Calculated properties

Compound & Space group & Method & Formation energy [eV per atom] \\
\hline
Tl$_{2}$PbUBr$_{8}$ & P-1, triclinic & r2SCAN+U & -1.26 \\